Computed values

When N2O9PdSi4 (space group P-1) (element: N, hole: whole) is calculated with r²SCAN, with a whole hole, the first-inflection energy of the nitrogen K absorption edge with a full 1s core hole is 400.9 eV, the photon energy of the first N K-edge NEXAFS peak (FCH) is 401.3 eV, the cross-section σ at the first nitrogen K-edge NEXAFS peak with a full 1s hole is 9.429 Mb and the energy of the strongest N K-edge peak (full core hole) is 401.3 eV. When cubic GaN (element: N, hole: whole) is calculated with r²SCAN, with a whole hole, the first-inflection energy of the nitrogen K absorption edge with a full 1s core hole is 400.0 eV, the photon energy of the first N K-edge NEXAFS peak (FCH) is 400.8 eV, the cross-section σ at the first nitrogen K-edge NEXAFS peak with a full 1s hole is 2.058 Mb and the energy of the strongest N K-edge peak (full core hole) is 402.9 eV.